Calculated properties

ZrFeSn₂ (space group P4̄m2, #115) | r2SCAN meta-GGA (remark: the magnetic order is undecided) | net spin moment 0.67 μ_B/atom
Cu₃In₂Sb₄ (space group I4/mcm, #140) | r2SCAN+rVV10 | net spin moment 0.00 μ_B/atom
CrAl₂ (space group I4/mmm, #139) | r2SCAN meta-GGA | net spin moment 0.00 μ_B/atom
CoMoF₇ (space group P3̄, #147) | r2SCAN+U+rVV10 | net spin moment 0.00 μ_B/atom
ZnTe (space group P6₄22, #181) | HSE06+D3 | net spin moment 0.00 μ_B/atom
Mo₃Te₅ (space group P1̄, #2) | r2SCAN+rVV10 (remark: the magnetic order is undecided) | net spin moment 0.00 μ_B/atom
Mg₂Zn₂SiN₄ (space group Cmc2₁, #36) | r2SCAN meta-GGA | net spin moment 0.00 μ_B/atom
SrSn2 (space group P63/mmc) | r2SCAN+rVV10 | net spin moment 0.00 μ_B/atom
BaSbTe3 (space group P21/m) | r2SCAN meta-GGA | net spin moment 0.00 μ_B/atom
ZrO2 (space group Pca21) | DFT (PBEsol) | net spin moment 0.00 μ_B/atom
MgBeS₂ (space group P3m1, #156) | r2SCAN+rVV10 | net spin moment 0.00 μ_B/atom
RhVS₄ (space group P2/m, #10) | r2SCAN+rVV10 (remark: the magnetic order is undecided) | net spin moment 0.18 μ_B/atom